First-principles data

At the r2SCAN on r2SCAN+rVV10 geometries level, 2H-MoTe2 (P63/mmc) substitutionally doped with oxygen to 5.4×10²⁰ cm⁻³ (2.08% of the tellurium sites) (bulk layered structure, periodically repeated neutral impurities, r2SCAN+rVV10 lattice of the pure host, spin-orbit coupling not included) (remark: not checked against measurements) shows an energy of the K conduction valley above the CBM, undoped host of 0.139 eV, a shift on doping of the K conduction valley relative to the conduction band minimum of -0.059 eV, an energy of the K valence-band valley below the valence-band maximum in the undoped host of 0.071 eV and a change in the K-point valence valley depth below the VBM due to doping of 0.092 eV.